DFT results

| compound | symmetry | system | theory | remark | result |
|---|---|---|---|---|---|
| BiSbSeTe$_2$ | - | two-dimensional (2D) nanosheet, bilayer, 0° twist, Te atop Se | r²SCAN+rVV10 | doubtful | E$_{vac}$ − E$_{CBM}$ 4.39 eV |
| trigonal MoTaSe$_2$S$_2$ | P3m1 | m/n superlattice, m = 4, n = 4 | rev-vdW-DF2 | - | mean atomic volume 19.9 Å³ per atom |
| monoclinic Ni$_2$PtFe | P2/m | - | SevenNet-0 (machine-learned potential) | - | mean atomic volume 12.4 Å³ per atom |
| GaSb (gallium antimonide) | - | two-dimensional (2D) nanosheet | r²SCAN+D3(BJ) | - | cell parameter a 3.494 Å; average nearest-neighbor distance 2.750 Å; thickness between the outermost atoms 5.695 Å |
| In$_2$S$_3$ (indium sulfide) | - | two-dimensional (2D) nanosheet, bilayer, 180° twist, S on top of S | r²SCAN+D3(BJ) | - | calculated energy gap 1.27 eV |
| awaruite (FeNi$_3$) | - | - | GGA-PBE | - | heat of formation -0.09 eV/atom |
| rhombohedral RuFeBi$_2$O$_6$ | R3 | m/n superlattice, m = 1, n = 1 | revTPSS | - | magnetic moment 0.40 Bohr magnetons per atom |
| In2AlGaSb4 | Pm | periodic 1/1 multilayer | PET-OMAD-S (machine-learned potential) | - | heat of formation -0.08 eV/atom |